Calculated properties

At the r2SCAN meta-GGA level, YbZnPb in P63mc shows a calculated Eg^SOC of 0.00 eV. According to r2SCAN meta-GGA, tetragonal Fe2Sr2OSe2F2 in I4/mmm, tetragonal (temp. 600 K) has a frequency ω at which the normalized cumulative κL of 100 nm grains reaches 50% of 76 cm⁻¹ and a frequency ω at which the normalized cumulative κL of 100 nm grains reaches 90% of 232 cm⁻¹. According to r²SCAN + spin-orbit coupling, conduction-band electrons in rhombohedral LiPF6 in R-3, rhombohedral has a maximum S²σ/τ at 300 K of 3.6 ×10¹⁰ W/(m K² s), a maximum S²σ/τ at 600 K of 10 ×10¹⁰ W/(m K² s) and a maximum S²σ/τ at 900 K of 18 ×10¹⁰ W/(m K² s). At the r²SCAN+rVV10 level, claudetite I (As2O3) (temp. 300 K) shows a heat-carrier mean free path (median) of 12 nm, a median group velocity vg of the heat carriers of 1.8 km/s and a κ-weighted median phonon relaxation time of 6.3 ps.